When an In atom (bonded to 6 O; 3.54 Å from the defect) at an O vacancy with two H 4.3 Å away (charge 0; as two H on metals; the missing O was bonded to 4 In; the metals nearest to the vacant site are In at 2.2 Å, In at 2.7 Å, In at 2.7 Å, In at 2.9 Å and Zn at 3.0 Å) in amorphous In-Zn oxide (In:Zn = 1:2) is calculated with DFT-r2SCAN (remark: not checked against measurements; a learned potential made the glass; includes a lasting rearrangement of the glass; with the core hole its sign may differ), the In 1s binding energy shift without final-state effects, relative to the In average in the defect-free film is -0.37 eV and the In 1s binding energy shift in the initial-state approximation, relative to the same atom without the defect is -0.25 eV.

When an In atom (bonded to 5 O; to 6 O without the defect; 2.29 Å from the defect) at an O vacancy holding one H (charge +1; as H on metal; the missing O was bonded to 3 In and 1 Ga; nearest metals Ga at 1.9 Å, In at 2.2 Å, In at 2.3 Å, In at 2.7 Å and Zn at 3.0 Å) in amorphous oxide with a metal composition of In:Ga:Zn = 3:1:2 is calculated with DFT-r2SCAN (remark: not checked against measurements; a learned potential made the glass; without the cell's charged background, about 0.2 eV higher per unit of positive charge; with the core hole its sign may differ), the In 1s binding energy shift without final-state effects, relative to the In average in the defect-free film is 0.35 eV and the In 1s binding energy shift in the initial-state approximation, relative to the same atom without the defect is 0.26 eV.